{"formula": "SiH(NMe2)3 adsorbed on bare Ni(111)", "case": "coverage 1.20 per nm², reacted: split into SiC6H18N3 (on Ni) and H (on Ni), 1 Si-H bond opened", "xc": "r2SCAN+rVV10", "remark": "this method missed its lab check; other products may be lower", "reactive adsorption energy from the gas (negative if exothermic) [eV]": -2.77}
{"formula": "amorphous Ta2O5", "case": "reaction Ta-O + H2 → Ta-H + H-O of one molecule with one Ta-O bond, at one 1.95 Å bond picked as typical, with the attacked Ta bonded to 6 O, and the leaving O to 2 Ta at an angle of 145° to the bond", "xc": "transition-state theory on r2SCAN+rVV10", "remark": "not checked against measurements; a learned potential made the glass; other bonds change too; the search is unsure in glasses with a metal; reducing the cations instead may be far more favourable; the attacked bond doesn't fully break; a higher saddle may lie on the way; the search may have missed a lower form; no tunnelling or back reaction", "decadic logarithm of the rate coefficient in s⁻¹ for a molecule in the site neighbouring the bond at 400 °C": 7.5, "log10 of the number of reactions per bond per second at 400 °C when equilibrated with the gas at 1 bar": -5.5, "decadic logarithm of the rate coefficient in s⁻¹ for a molecule in the site neighbouring the bond at 900 °C": 9.4, "log10 of the number of reactions per bond per second at 900 °C when equilibrated with the gas at 1 bar": -0.6}
{"formula": "the gas-phase dissociative ionization e⁻ + SiH3(nPr) → SiH2(nPr)⁺ + H + 2 e⁻", "xc": "CCSD(T)//ωB97X-D3(BJ)", "remark": "not checked against measurements", "0 K thermochemical threshold energy [eV]": 10.88}
{"formula": "wurtzite AlN", "sg": "P63mc", "case": "Ir on Al's site, in its lowest form at each charge", "xc": "DD-r2SCAN", "remark": "not checked against measurements", "trap level Et − Ev (+/2+) [eV]": 1.97, "∂(ε(+2/+1) − E_VBM)/∂P [meV/GPa]": -1, "pressure coefficient of the energy separation from the (+2/+1) level up to the CBM [meV/GPa]": 45}
{"formula": "2L WSe2 (3R, AbA/BcB)", "case": "sites labeled bottom to top, uppercase for anions, carriers induced equally by top and bottom gates, Fermi-Dirac occupations at 300 K, frozen geometry, potential in the vacuum above minus that below, each extrapolated to midway between the highest and lowest atoms", "xc": "r2SCAN+rVV10", "remark": "this method missed its lab check", "electrostatic potential jump at a sheet electron density of 3×10¹³ cm⁻² [mV]": -13.9}
{"formula": "the gas-phase dissociative ionization e⁻ + Ti(NHMe)(OMe)3 → Ti(OMe)3⁺ + NHMe + 2 e⁻", "xc": "B2GP-PLYP-D3(BJ)//ωB97X-D3(BJ)", "remark": "not checked against measurements", "0 K thermochemical threshold energy [eV]": 9.71}
{"formula": "isolated system of one neutral rhodium atom and one neutral tungsten atom", "case": "lowest-energy electronic solution found, head-on encounter, energy as ECM", "xc": "scalar-relativistic LDA", "remark": "not checked against measurements", "distance of closest approach at 300 eV [Å]": 0.943, "distance of closest approach at 1000 eV [Å]": 0.719, "distance of closest approach at 3000 eV [Å]": 0.530}
{"formula": "aqueous reaction H2O + H4O4Si2 (SMILES O[Si]1(O)O[SiH2]O1) → Si(OH)3(OSiH2OH)", "case": "1 M in pure H2O, no dissociation, no explicit solvent waters", "xc": "ωB97M-V/SMD//B3LYP-D4", "remark": "checked against only a few measurements", "ΔrG(25 °C) [kJ mol⁻¹]": -83.4, "ΔE_rxn (electronic) [kJ mol⁻¹]": -110.1}